Simulation summary

1. low-density amorphous InGaZnO4 (5.24 g/cm³), H atom (of a hydroxyl; nearest O at 0.969 and 2.28 Å; its O has In at 2.22 Å (which has 5 O), In at 2.25 Å (6 O), In at 2.30 Å (5 O)) at interstitial H (charge +1; as a hydroxyl; nearest metals In at 2.6 Å, In at 2.7 Å, In at 2.7 Å, Zn at 2.7 Å and Zn at 3.6 Å): r2SCAN (remark: such values missed their lab check, which had only other elements; a learned potential made the glass) electric quadrupole coupling constant C_Q of the ²H nucleus 0.293 MHz, quadrupole asymmetry parameter η 0.04